Calculated properties

r2SCAN+rVV10 run on Na3H3Se2S (P3m1) finished: net magnetization = 0.00 μB/atom